First-principles data

Interstitial Mo in monoclinic HfO2 (space group P21/c) (net spin 0 μB at charge 0 and 1 μB at charge -1, in a metastable form at charge 0) was studied in DD-r²SCAN (remark: a lower electronic state was found; such values missed their lab check), where its vertical PL energy, conduction band electron captured by the defect at q = 0 equals 0.05 eV and its vertical defect-to-conduction-band transition energy, initial charge -1 equals 2.39 eV.